First-principles data

crystal; symmetry; functional; remark; formation energy [eV per atom]
monoclinic Sn₃HfO₈; P2/m, no. 10; PBE; doubtful: it includes the strain energy of another functional's geometry; -1.95